According to r²SCAN+rVV10, monoclinic Rb<sub>2</sub>CuAuI<sub>6</sub> (C2/m, #12) has a calculated least direct gap of 0.64 eV and a calculated band gap with spin-orbit coupling of 0.57 eV.
According to DFT-HSE06, monoclinic Rb<sub>2</sub>Zn(CO<sub>3</sub>)<sub>2</sub> (C2/m, #12) has a calculated least direct gap of 4.95 eV and a calculated band gap with spin-orbit coupling of 4.82 eV.
According to DFT-r2SCAN, monoclinic K<sub>3</sub>CdB<sub>5</sub>O<sub>10</sub> (P2<sub>1</sub>/c, #14) has a calculated least direct gap of 4.56 eV.
At the DFT-HSE06 level, monoclinic CsEuPSe<sub>4</sub> (P2<sub>1</sub>/m, #11) shows a calculated least direct gap of 1.48 eV.
According to GW (G0W0@r²SCAN), orthorhombic CaHfO<sub>3</sub> has a calculated least direct gap of 6.88 eV, a quasiparticle weight at valence top of 0.78, a quasiparticle weight at conduction bottom of 0.83, a calculated band gap with spin-orbit coupling of 6.81 eV and a calculated least direct gap with spin-orbit coupling of 6.81 eV.
At the DFT-HSE06 level, orthorhombic (NH<sub>4</sub>)<sub>2</sub>Cd<sub>3</sub>(SO<sub>4</sub>)<sub>3</sub>(OH)<sub>2</sub>·2H<sub>2</sub>O (Cmc2<sub>1</sub>, #36) shows a calculated least direct gap of 5.43 eV and a calculated band gap with spin-orbit coupling of 5.43 eV.
According to DFT-HSE06, orthorhombic Sr<sub>2</sub>InSbSe<sub>5</sub> (Cmc2<sub>1</sub>, #36) has a calculated least direct gap of 1.94 eV, a calculated band gap with spin-orbit coupling of 1.45 eV and a calculated least direct gap with spin-orbit coupling of 1.89 eV.
According to DFT-HSE06, Li2Y2US6 (C2/m, monoclinic) has a calculated least direct gap of 2.75 eV.
According to DFT-HSE06, monoclinic MnSb<sub>4</sub>Se<sub>7</sub> (C2/m, #12) has a calculated least direct gap of 0.74 eV and a calculated band gap with spin-orbit coupling of 0.61 eV.
At the DFT-HSE06 level, sphene (CaTiSiO<sub>5</sub>) (C2/c, #15) shows a calculated least direct gap of 4.78 eV and a calculated band gap with spin-orbit coupling of 4.69 eV.
At the DFT-HSE06 level, La(SeO4)F (C2/m) shows a calculated least direct gap of 6.42 eV and a calculated band gap with spin-orbit coupling of 6.43 eV.
According to DFT-HSE06, trigonal Ga<sub>2</sub>HfF<sub>6</sub> (P-3m1, #164) has a calculated least direct gap of 3.61 eV, a calculated band gap with spin-orbit coupling of 2.55 eV and a calculated least direct gap with spin-orbit coupling of 3.56 eV.
According to DFT-HSE06, C7H5AlCl2O2 (P-1) has a calculated least direct gap of 4.13 eV and a calculated band gap with spin-orbit coupling of 4.09 eV.
According to DFT-HSE06, triclinic C<sub>5</sub>H<sub>9</sub>CuNO<sub>5</sub> (P-1, #2) has a calculated least direct gap of 3.72 eV.
According to DFT-HSE06, triclinic C<sub>20</sub>H<sub>16</sub>Br<sub>2</sub> (P-1, #2) has a calculated least direct gap of 4.07 eV and a calculated band gap with spin-orbit coupling of 3.89 eV.
At the r²SCAN+rVV10 level, triclinic C<sub>5</sub>H<sub>12</sub>CuN<sub>2</sub>O<sub>4</sub> (P-1, #2) shows a calculated least direct gap of 1.78 eV.